{"formula": "rubidium strontium protactinium telluride Rb2SrPaTe4", "sg": "P2/m", "xc": "r2SCAN+rVV10 shifted to the HSE06 gap", "refractive index at 589 nm at 37° to the c axis": 2.27, "refractive index nb at 589 nm": 2.43, "n(589 nm) at 20° from the a axis": 2.47}
{"formula": "potassium thallium fluoride K3TlF4", "sg": "Amm2", "xc": "r2SCAN shifted to the HSE06 gap", "refractive index at 589 nm for light polarized along a": 1.63, "refractive index nb at 589 nm": 1.62, "nc(589 nm)": 1.62}